Computed values

MS1 gives neutral nickel on the titanium site in BaTiNiAs2 [I-4m2, #119] (25-atom cell, from the pure elements) (remark: doubtful: it includes the strain energy of another functional's geometry) a formation energy of 1.9 eV.
PBEsol predicts that Ca2HfPbO6 [P21/c, #14] has a shear modulus (Hill average) of 73.52 GPa, a Young's modulus (Hill average) of 188.8 GPa, a Poisson's ratio (Hill average) of 0.284, a longitudinal speed of sound in a polycrystal of 5.835 km/s and a transverse speed of sound in a polycrystal of 3.206 km/s.